Compound	Space group	Theory	Formation energy [eV/atom]
Cu5Ti	F-43m, cubic	PET-OMAD-S (machine-learned potential)	0.0